| compound | space group | case | functional | result |
|---|---|---|---|---|
| tellurantimony (Sb$_2$Te$_3$) | - | Ni at the Sb position (NiSb), 1 in every 14 substituted | r2SCAN0 | maximum site-projected spin moment 1.509 μ_B |
| HfPtGe(10$\bar{1}$0) surface | P$\bar{6}$2m, #189 | film thickness 5.8 Å | PBEsol | density of states N(E) averaged over approximately E$_F$ ± 0.2 eV 0.864 states/eV per atom |
| Ta$_2$Pd$_4$Ag$_2$Hg | Cm, #8 | - | PET-OMAD-S (machine-learned potential) | polycrystalline shear wave velocity 2.105 km/s; Debye temperature derived from elastic moduli 280.2 K |
| Sn2SSe | R3m | neutral S-on-Sn antisite (next to 3 S), 28-atom cell | HSE06 | calculated width of the largest electronic gap close to E$_F$ 0.656 eV; calculated ε(lowest unoccupied) − ε(highest occupied) 0.000 eV |